First-principles data

1. LaZnSi (I41md), neutral H interstitial, 30-atom cell, from the pure elements: DFT (PBEsol) formation energy -0.86 eV
2. TaSi2 (P3112), Sn substituting for Ta, 1 in 9: HSE06 hybrid DFT energy of substitution 5.83 eV
3. LaCrCl5F (I4mm): r2SCAN meta-GGA (remark: doubtful) harmonic mean of the directional hole effective masses 3.632 mₑ
4. Sc4Pt2Zn (R-3m), magnesium incorporated on the scandium sublattice (MgSc) (11-fold site), 1 in 16: BEEF-vdW energy of substitution 0.07 eV
5. Rh3Pd (P4/mmm), iridium incorporated on the rhodium sublattice (IrRh) (next to 12 Rh), 1 in 24: r2SCAN meta-GGA N(E) within ~0.4 eV of EF 1.395 states/eV per atom
6. Y3MnAl3Si2 (P-62m): MACE-MPA-0 (machine-learned potential) (remark: not the ground state) polycrystalline shear modulus in the Voigt-Reuss-Hill approximation 61.42 GPa, aggregate Young's modulus Y (VRH) 147.8 GPa, elastic modulus C11 138.2 GPa, elastic modulus C12 36.60 GPa, elastic modulus C13 56.86 GPa, elastic modulus C33 184.9 GPa
7. Ag2Au6Al (Immm): HSE06 hybrid DFT enthalpy of formation -0.12 eV/atom
8. PtNiPb2O6 (R3): PBEsol+U (remark: not the ground state) N(E) within ~0.4 eV of EF 0.274 states/eV per atom, electron spin polarization in an energy window around EF -8.74 %, highest spin moment of any atom 1.736 μB
9. Rh3Pt (Pm-3m), iron incorporated on the rhodium sublattice (FeRh), 1 in 24: HSE06 hybrid DFT (remark: doubtful: the cells may be in different spin or electronic states, so their differences needn't come from the stated change) N(E) within ~0.4 eV of EF 0.757 states/eV per atom, electron spin polarization in an energy window around EF 3.28 %, net μ_spin per cell 3.196 μB
10. Rh5PdSe8 (I-4m2), neutral selenium antisite on the rhodium site (SeRh) (4-fold site), 28-atom cell: r2SCAN meta-GGA average outward breathing displacement of the defect's nearest neighbours 0.204 Å, largest displacement of a host atom 0.248 Å
11. Ca6Al2O (C2/m): r2SCAN meta-GGA unit-cell parameter a 11.91 Å, unit-cell edge length b 7.078 Å, c 7.110 Å
12. MoN (P6_3/mmc), iron incorporated on the molybdenum sublattice (FeMo) (site 2 of 2), 1 in 16: DFT-LDA (remark: doubtful: it includes the strain energy of another functional's geometry) energy of substitution 1.79 eV
13. Sb2Te3Se2 (Cm): r2SCAN+D3(BJ) Debye characteristic temperature from elastic data 125.8 K
14. CoPt2Ni4 (R3m): r2SCAN meta-GGA N(E) within ~0.2 eV of EF 0.887 states/eV per atom, electron spin polarization in an energy window around EF -65.67 %, highest spin moment of any atom 2.066 μB
15. K2Rh2SeS3 (Cm): r2SCAN meta-GGA cell volume per atom 20.9 Å³/atom
16. C40 TaGe2 (P6422), (0001) surface, 6.7 Å film: DFT (PBEsol) specific surface energy 2.04 J/m2
17. Pt4NiAg(110) slab (P4/mmm), 5.8 Å film: EAM (force field) specific surface energy 2.12 J/m2
18. Sc3ZnGa2 (P4/mmm), Hg substituting for Ga, 1 in 8: BEEF-vdW N(E) within ~0.4 eV of EF 0.669 states/eV per atom
19. SrMgZn2F8 (Cmmm): HSE06 hybrid DFT theoretical largest energy gap near the Fermi level 7.208 eV, theoretical energy separation between the highest filled and lowest empty states 7.208 eV
20. TiNb5Al2C4 (P3m1), zirconium incorporated on the niobium sublattice (ZrNb) (site 2 of 5), 1 in 20: SevenNet-0 (machine-learned potential) energy of substitution -0.31 eV
21. Rb2KOCl (Cmcm): SevenNet-l3i5 (machine-learned potential) incompressibility 16 GPa
22. AgZnInSe3 (Cm), (010) surface, 6.2 Å film: r2SCAN meta-GGA specific surface energy 0.38 J/m2
23. HfTa4VC4 (R-3m), neutral tantalum vacancy (Vac_{Ta}) (site 1 of 2), 40-atom cell, from the pure elements: PET-OMat-S (machine-learned potential) formation energy 4.70 eV
24. Ra2AsI(11-20) slab (R-3m), 4.9 Å film: r2SCAN meta-GGA theoretical electronic band gap 1.34 eV